{"formula": "calcium manganese iron fluoride CaMnFeF6", "sg": "P42nm", "case": "at 300 K", "xc": "r²SCAN+U", "lattice contribution to the thermal conductivity [W/mK]": 3.6, "phonon thermal conductivity of the isotopically pure crystal [W/mK]": 3.6, "lattice thermal conductivity at a grain size of 100 nm [W/mK]": 3.1, "lattice heat diffusivity [mm²/s]": 1.3, "ρc_v [MJ/(m³ K)]": 2.65, "anharmonic phonon line width in % of frequency (heat-capacity-weighted average)": 4.5}